r²SCAN+rVV10 run on C14H28MnN2O12S2 (P-1) finished: H–O nearest-neighbor distance = 0.98 Å, N–H nearest-neighbor distance = 1.03 Å, H–C nearest-neighbor distance = 1.08 Å, shortest C–C distance = 1.39 Å, O–S nearest-neighbor distance = 1.47 Å, Mn–O nearest-neighbor distance = 2.14 Å
r2SCAN run on Ca2(BO3)Cl (P21/c) finished: B–O nearest-neighbor distance = 1.38 Å, Ca–O nearest-neighbor distance = 2.28 Å, Ca–Cl nearest-neighbor distance = 2.86 Å
r2SCAN run on HfTiFe2Rh2Al2 (P-4m2) finished: Fe–Al nearest-neighbor distance = 2.58 Å, Rh–Al nearest-neighbor distance = 2.58 Å, Ti–Fe nearest-neighbor distance = 2.58 Å, Ti–Rh nearest-neighbor distance = 2.58 Å, Hf–Rh nearest-neighbor distance = 2.64 Å
r2SCAN run on Ba5Sn4 (C2/m) finished: shortest Sn–Sn distance = 2.97 Å, Ba–Sn nearest-neighbor distance = 3.59 Å
r2SCAN run on V2Mn3Ga (Cmmm) finished: V–Mn nearest-neighbor distance = 2.57 Å, Mn–Ga nearest-neighbor distance = 2.61 Å
r2SCAN run on Mg2Pt3Sb (R-3m) finished: Pt–Sb nearest-neighbor distance = 2.61 Å, Mg–Pt nearest-neighbor distance = 3.03 Å
r2SCAN run on SrAu6Ga (R-3m) finished: Au–Ga nearest-neighbor distance = 2.55 Å, Sr–Au nearest-neighbor distance = 3.28 Å
r2SCAN run on Tl2Nb3TeS6 (P-62m) finished: Nb–S nearest-neighbor distance = 2.48 Å, Te–S nearest-neighbor distance = 2.97 Å, Tl–S nearest-neighbor distance = 2.99 Å
r2SCAN run on LaCe3Ac2N6 (C2/m) finished: Ce–N nearest-neighbor distance = 2.49 Å, La–N nearest-neighbor distance = 2.67 Å, Ac–N nearest-neighbor distance = 2.71 Å
r2SCAN run on DyAsTe (Pnma) finished: shortest As–As distance = 2.61 Å, Dy–As nearest-neighbor distance = 2.99 Å, Dy–Te nearest-neighbor distance = 3.11 Å
r2SCAN run on ZrCo6Ga6 (Immm) finished: shortest Co–Co distance = 2.45 Å, Co–Ga nearest-neighbor distance = 2.48 Å, Zr–Ga nearest-neighbor distance = 2.83 Å
r2SCAN run on In5Sn (C2/m) finished: shortest In–In distance = 3.06 Å, In–Sn nearest-neighbor distance = 3.07 Å
r2SCAN run on NiPd3Sn2 (Ibam) finished: Ni–Sn nearest-neighbor distance = 2.56 Å, Pd–Sn nearest-neighbor distance = 2.63 Å
r2SCAN run on Cs2RbCmF6 (Fm-3m) finished: minimum Cm–F interatomic distance = 2.26 Å, Rb–F nearest-neighbor distance = 2.66 Å, Cs–F nearest-neighbor distance = 3.48 Å
r2SCAN run on Hf3Ti2Sn3 (P63/mcm) finished: shortest Ti–Ti distance = 2.77 Å, Ti–Sn nearest-neighbor distance = 2.87 Å, Hf–Sn nearest-neighbor distance = 2.88 Å
r2SCAN run on Hf2CuAl3 (R-3m) finished: Cu–Al nearest-neighbor distance = 2.56 Å, Hf–Al nearest-neighbor distance = 3.00 Å
r2SCAN run on CoZn5 (Cm) finished: shortest Zn–Zn distance = 2.57 Å, Co–Zn nearest-neighbor distance = 2.59 Å
r2SCAN run on Ru5GaAl6 (Immm) finished: Ru–Al nearest-neighbor distance = 2.50 Å, Ga–Al nearest-neighbor distance = 2.73 Å
r2SCAN run on Y2Au3Zn4Ga (P-4m2) finished: Au–Zn nearest-neighbor distance = 2.51 Å, Zn–Ga nearest-neighbor distance = 2.56 Å, Y–Zn nearest-neighbor distance = 3.12 Å
r2SCAN run on K3Sc3TiS8 (R-3m) finished: Ti–S nearest-neighbor distance = 2.48 Å, Sc–S nearest-neighbor distance = 2.58 Å, K–S nearest-neighbor distance = 3.14 Å
r²SCAN+rVV10 run on BaAg2ScSe4 (I222) finished: Ag–Se nearest-neighbor distance = 2.56 Å, Sc–Se nearest-neighbor distance = 2.57 Å, Ba–Se nearest-neighbor distance = 3.31 Å
r²SCAN+rVV10 run on C16H15BrCl3NO2 (P-1) finished: H–O nearest-neighbor distance = 0.98 Å, H–N nearest-neighbor distance = 1.02 Å, C–H nearest-neighbor distance = 1.08 Å, C–O nearest-neighbor distance = 1.23 Å, shortest C–C distance = 1.34 Å, C–N nearest-neighbor distance = 1.37 Å
r2SCAN run on Sc2Rh5CuB2 (P4/mbm) finished: Rh–B nearest-neighbor distance = 2.17 Å, Sc–B nearest-neighbor distance = 2.58 Å, Rh–Cu nearest-neighbor distance = 2.59 Å
r²SCAN+rVV10 run on C24H22Cl6N6O4Zn (C2) finished: Zn–Cl nearest-neighbor distance = 2.26 Å
r2SCAN run on SrCa3Ru2O8 (Iba2) finished: Ru–O nearest-neighbor distance = 1.93 Å, Ca–O nearest-neighbor distance = 2.25 Å, Sr–O nearest-neighbor distance = 2.40 Å
r2SCAN run on ZrTi2Pd9 (P4/mmm) finished: shortest Pd–Pd distance = 2.75 Å, Ti–Pd nearest-neighbor distance = 2.75 Å, Zr–Pd nearest-neighbor distance = 2.78 Å
r2SCAN run on La2Be2SiO7 (P-421m) finished: Be–O nearest-neighbor distance = 1.57 Å, Si–O nearest-neighbor distance = 1.64 Å, La–O nearest-neighbor distance = 2.37 Å
r²SCAN+rVV10 run on K2Se5 (P212121) finished: shortest Se–Se distance = 2.34 Å, K–Se nearest-neighbor distance = 3.29 Å
r2SCAN run on Co2Ni2Pt (C2/m) finished: shortest Co–Co distance = 2.45 Å, shortest Ni–Ni distance = 2.47 Å, Ni–Pt nearest-neighbor distance = 2.54 Å
r2SCAN run on Sr2AgAu4Ga3 (P-4m2) finished: Au–Ga nearest-neighbor distance = 2.54 Å, Ag–Au nearest-neighbor distance = 2.72 Å, Sr–Au nearest-neighbor distance = 3.39 Å
r²SCAN+rVV10 run on NiNSe (P21/c) finished: shortest N–N distance = 1.09 Å, Ni–Se nearest-neighbor distance = 2.35 Å
r²SCAN+U run on Fe3Al2Si3O12 (Cc) finished: Si–O nearest-neighbor distance = 1.63 Å, Al–O nearest-neighbor distance = 1.88 Å, Fe–O nearest-neighbor distance = 2.19 Å